Simulation summary

NdAlO3 [R-3c] by r2SCAN (remark: doubtful: the cell isn't fully relaxed) -> maximum local spin moment 2.665 μ_B